Tl2ZnF4 [I4/mmm] | hybrid DFT (HSE06) | calculated energy gap: 4.89 eV
Mn5Ir [P4/mmm] | PBEsol+SOC (remark: doubtful) | density of states within about 0.2 eV of the Fermi energy: 1.260 states/eV per atom | largest atomic spin magnetic moment: 2.577 μB | largest orbital moment magnitude on any atom: 0.036 μB
Pb2Ge3Se5 [R-3m, No. 166] | r2SCAN50 | calculated energy gap: 1.85 eV
NaDySSe [R3m, No. 160] | SevenNet-0 (machine-learned potential) | G_H: 22.34 GPa | isotropic Young's modulus in the Voigt–Reuss–Hill (VRH) scheme: 56.72 GPa | c11: 87.24 GPa | c12: 29.26 GPa | c13: 22.25 GPa | c33: 56.90 GPa